Crystal  System  Theory  Remark  Result
ZrO$_2$:Ni (Pca2₁, 6.25% cation-site substitution, 3.12% of O sites vacant for charge balance)  zero stress, single Zr$_{30}$Ni$_2$O$_{62}$ SQS cell, homogeneous polarization switching with polar and spacer layers interchanged  HSE06 on r²SCAN+rVV10 geometries  not checked against measurements  switching barrier E$_b$ 28.9 meV per formula unit
polar orthorhombic (Pca21) ZrO2 with Ba on 9.38% of the cation sites and compensating vacancies on 4.69% of the O sites  stress-free, one quasi-random Zr29Ba3O61 cell, uniform polarization reversal with oxygen crossing the cation planes, through Pbcm  DFT (PBEsol)  not checked against measurements; the polar phase is strongly distorted; includes an atom's hop to another site  switching barrier E$_b$ 97.9 meV per formula unit; reaction energy of polarization switching, E$_{final}$ − E$_{initial}$, without dopant rearrangement -14.6 meV per formula unit; c-axis spontaneous polarization, half the polarization change on switching 67.8 μC/cm²
Pca2₁ HfO$_2$ with 25% Zr on the cation sites  no applied stress, one quasirandom Hf$_{24}$Zr$_8$O$_{64}$ supercell, single-domain homogeneous reversal, Pbcm-mediated, O crossing from one side of the cation planes to the other  r²SCAN+rVV10  not checked against measurements  switching barrier E$_b$ 157.8 meV per formula unit; reaction energy of polarization switching, E$_{final}$ − E$_{initial}$, without dopant rearrangement 0.0 meV per formula unit; c-axis spontaneous polarization, half the polarization change on switching 67.8 μC/cm²
Pca2₁ ZrO$_2$ with 3.12% Si on the cation sites  zero stress, one Zr$_{31}$SiO$_{64}$ SQS supercell, best unconstrained minimum-energy path found for switching 32 f.u.  DFT (PBEsol)  not checked against measurements; the path passes a structure below both polar states  switching barrier E$_b$ 4.8 meV per formula unit
wz-Al$_{0.83}$Sc$_{0.17}$N with a cation-site Gd concentration of 16.7%  zero pressure, single Al$_{32}$Sc$_8$Gd$_8$N$_{48}$ SQS realization, uniform (no nucleation or domain walls) switching through the layered hexagonal structure  DFT-LDA  not checked against measurements  switching barrier E$_b$ 131.8 meV per formula unit; reaction energy of polarization switching, E$_{final}$ − E$_{initial}$, without dopant rearrangement -12.3 meV per formula unit
Ca and Zr co-doped wurtzite GaN (12.5% and 12.5% of cation sites, respectively)  zero pressure, single Ga$_{36}$Ca$_6$Zr$_6$N$_{48}$ SQS realization, uniform (no nucleation or domain walls) switching through the layered hexagonal structure  DFT (PBEsol)  not checked against measurements  switching barrier E$_b$ 254.7 meV per formula unit; reaction energy of polarization switching, E$_{final}$ − E$_{initial}$, without dopant rearrangement -2.2 meV per formula unit; c-axis spontaneous polarization, half the polarization change on switching 117.7 μC/cm²
Lu,Nb-codoped polar orthorhombic ZrO$_2$ (Pca2₁) with 3.12% Lu and 3.12% Nb on the cation sites  zero stress, single Zr$_{30}$LuNbO$_{64}$ SQS cell, homogeneous polarization switching with polar and spacer layers interchanged  r²SCAN+rVV10  not checked against measurements; the band's highest image may be no saddle; another path to the same state is lower  switching barrier E$_b$ 103.9 meV per formula unit
Zn and Hf co-doped wurtzite AlN (25% and 25% of cation sites, respectively)  zero stress, one Al$_{24}$Zn$_{12}$Hf$_{12}$N$_{48}$ SQS supercell, best unconstrained minimum-energy path found for switching 48 f.u.  DFT-LDA  not checked against measurements  switching barrier E$_b$ 63.7 meV per formula unit
Mg and Ti co-doped wurtzite Al$_{0.67}$Sc$_{0.33}$N (8.33% and 8.33% of cation sites, respectively)  zero pressure, single Al$_{24}$Sc$_{16}$Ti$_4$Mg$_4$N$_{48}$ SQS realization, uniform (no nucleation or domain walls) switching through the layered hexagonal structure  HSE06 on r²SCAN+rVV10 geometries  not checked against measurements  switching barrier E$_b$ 30.0 meV per formula unit
wz-Al$_{0.67}$Sc$_{0.33}$N with a cation-site La concentration of 16.7%  (0001) film, 0% biaxial strain, Al$_{24}$Sc$_{16}$La$_8$N$_{48}$ SQS cell, homogeneous polarization switching via the h-BN-like structure  r2SCAN meta-GGA  not checked against measurements  switching barrier E$_b$ 257.6 meV per formula unit; reaction energy of polarization switching, E$_{final}$ − E$_{initial}$, without dopant rearrangement 3.0 meV per formula unit; c-axis spontaneous polarization, half the polarization change on switching 95.6 μC/cm²
polar orthorhombic (Pca21) HfO2 with Cd on 6.25% of the cation sites and compensating vacancies on 3.12% of the O sites  stress-free, one quasi-random Hf30Cd2O62 cell, uniform polarization reversal with oxygen crossing the cation planes, through Pbcm  HSE06 on r²SCAN+rVV10 geometries  not checked against measurements  switching barrier E$_b$ 179.9 meV per formula unit
polar orthorhombic (Pca21) ZrO2 with La on 6.25% of the cation sites, Ti on 3.12% of the cation sites and compensating vacancies on 1.56% of the O sites  stress-free, one quasi-random Zr29La2TiO63 cell, uniform polarization reversal with oxygen crossing the cation planes, through Pbcm  r2SCAN meta-GGA  not checked against measurements  switching barrier E$_b$ 129.3 meV per formula unit; reaction energy of polarization switching, E$_{final}$ − E$_{initial}$, without dopant rearrangement 6.1 meV per formula unit; c-axis spontaneous polarization, half the polarization change on switching 69.3 μC/cm²